Computed values

tetragonal GaNi$_{6}$Si (space group P4/mmm) | DFT (r2SCAN) | volume 10.8 Å³ per atom
orthorhombic TiTe$_{5}$ (space group Cmmm) | DFT-PBEsol | volume 28.2 Å³ per atom
tetragonal MgTaAg$_{6}$ (space group P4/mmm), on the lattice of MgTaPd6 | DFT (r2SCAN) | bulk modulus 218 GPa
monoclinic Cu$_{2}$CdSiS$_{3}$Se (space group Cm) | hybrid DFT (HSE06) | theoretical band gap 2.12 eV
orthorhombic PdPbS (space group Pca2$_{1}$) | DFT-PBEsol | lowest optical phonon at the zone centre (negative if imaginary) 55.73 cm⁻¹
orthorhombic SnGe$_{11}$ (space group C222), -0.5% biaxial strain in the (010) plane | DFT (r2SCAN) | energy relative to the unstrained cell 0.584 meV/atom | mean in-plane stress, positive in tension -0.595 GPa
rhombohedral BiVCl$_{6}$ (space group R$\bar{3}$), +1% uniaxial strain along [0001] | hybrid DFT (HSE06) | largest spin moment on one atom 1.879 μB
monoclinic C$_{4}$H$_{8}$N$_{2}$S$_{4}$ (space group C2/m) | rVV10 (remark: without LO-TO splitting) | top optical phonon 3100 cm⁻¹
orthorhombic CrMoPt$_{2}$Ni$_{12}$ (space group Cmmm), +3% shear strain between [001] and [010] | MACE-MPA-0 (machine-learned potential) | energy relative to the unstrained cell 1.942 meV/atom | shear stress 1.726 GPa
tetragonal RbAgC$_{2}$ (space group P4/mmm) | SOGGA11 (remark: doubtful: it relaxed to a cell whose proportions differ from the given one's by over 8%) | theoretical band gap 3.12 eV
trigonal Zr$_{3}$VIn$_{2}$C$_{2}$ (space group P3m1) | vdW-DF3-opt1 | energy of formation -0.65 eV per atom
tetragonal Sr$_{2}$FeIr$_{4}$Ge$_{3}$ (space group P$\bar{4}$m2), +1.5% uniaxial strain along [110] | DFT (r2SCAN) | volume 18.7 Å³ per atom